Computed values

We ran LAK with a full core hole on r²SCAN geometries on a random O atom in amorphous In-Ga-Zn-O (In:Ga:Zn = 1:3:2) (free of defects) (remark: such values missed their lab check; a learned potential made the glass) and found that its O K-edge XAS centroid (528–548 eV, 1 eV broadening, calibrated to the measured ZnO peak), averaged over the 8 sites bonded to 2 Ga and 1 Zn is 538.67 eV, its O K-edge XAS centroid (528–548 eV, 1 eV broadening, calibrated to the measured ZnO peak, averaged over the 6 O sites bonded to 3 Ga) is 538.75 eV, its O K-edge XAS centroid (528–548 eV, 1 eV broadening, calibrated to the measured ZnO peak), averaged over the 3 sites bonded to 2 In and 1 Ga is 538.26 eV and its E_centroid (O K-edge XAS, 528–548 eV, 1 eV broadening, calibrated to expt. ZnO peak, avg. of the 3 sites bonded to 1 In + 1 Ga + 1 Zn) is 538.75 eV.
We ran r²SCAN with a full core hole on the O atom (of those within 4 Å) whose 1s level changes most at an O vacancy (charge 0) in amorphous In-Ga-Zn oxide (In:Ga:Zn = 4:2:3) (remark: such values missed their lab check; a learned potential made the glass; some sites may ionize in a larger cell; some sites include a lasting rearrangement of the glass) and found that its spectral centre of mass of the O K-edge absorption (528 to 548 eV, 1 eV smearing, calibrated using the measured peak of ZnO, maximum among 15 sites) is 538.97 eV, its 1σ scatter in the centre of gravity of the oxygen K-edge absorption among 15 sites is 0.24 eV, its O K-edge XAS onset shift vs. the same atom without the defect (mean of 15 sites) is -0.31 eV, its O K-edge absorption onset shift relative to the same atom without the defect, minimum over 15 sites is -0.93 eV, its shift of the O K-edge absorption threshold with respect to the same atom in the absence of the defect, maximum across 15 sites is 0.20 eV and its standard deviation (1σ) of the O K-edge absorption onset shift over 15 sites is 0.26 eV.
When a hydroxyl's O at interstitial H (charge +1) in amorphous indium zinc oxide with an atomic In:Zn ratio of 1:1 is calculated with LAK with a full core hole on r²SCAN geometries (remark: such values missed their lab check; a learned potential made the glass; some sites aren't minima in HSE06; most sites include a lasting rearrangement of the glass), the O K-edge XAS centroid (528–548 eV, 1 eV broadening, calibrated to the measured ZnO peak), averaged over the 5 sites bonded to 2 In and 1 Zn is 539.35 eV, the O K-edge XAS centroid (528–548 eV, 1 eV broadening, calibrated to the measured ZnO peak, averaged over the 4 O sites bonded to 3 In) is 539.23 eV, the O K-edge XAS centroid (528–548 eV, 1 eV broadening, calibrated to the measured ZnO peak), averaged over the 3 sites bonded to 1 In and 2 Zn is 539.32 eV, the O K-edge XAS centroid (528–548 eV, 1 eV broadening, calibrated to the measured ZnO peak, averaged over the 3 O sites bonded to 3 Zn) is 539.40 eV, the O K-edge XAS onset shift vs. the same atom without the defect (mean of 15 sites) is 1.84 eV and the O K-edge absorption onset shift relative to the same atom without the defect, minimum over 15 sites is 1.03 eV.
When a hydroxyl's O at interstitial H (charge +1) in amorphous InGaZnO4 is calculated with r²SCAN with a full core hole (remark: such values missed their lab check; a learned potential made the glass; some sites aren't minima in HSE06; some sites include a lasting rearrangement of the glass), the O K-edge XAS centroid (528–548 eV, 1 eV broadening, calibrated to the measured ZnO peak), averaged over the 7 sites bonded to 1 Ga and 2 Zn is 539.58 eV, the O K-edge XAS centroid (528–548 eV, 1 eV broadening, calibrated to the measured ZnO peak), averaged over the 6 sites bonded to 2 In and 1 Ga is 539.34 eV, the O K-edge XAS centroid (528–548 eV, 1 eV broadening, calibrated to the measured ZnO peak), averaged over the 4 sites bonded to 2 In and 1 Zn is 539.52 eV, the O K-edge XAS centroid (528–548 eV, 1 eV broadening, calibrated to the measured ZnO peak, averaged over the 3 O sites bonded to 3 In) is 539.04 eV, the O K-edge XAS centroid (528–548 eV, 1 eV broadening, calibrated to the measured ZnO peak), averaged over the 8 sites bonded to 1 In and 1 Ga is 539.49 eV and the E_centroid (O K-edge XAS, 528–548 eV, 1 eV broadening, calibrated to expt. ZnO peak, avg. of the 8 sites bonded to 1 In + 1 Ga + 1 Zn) is 539.36 eV.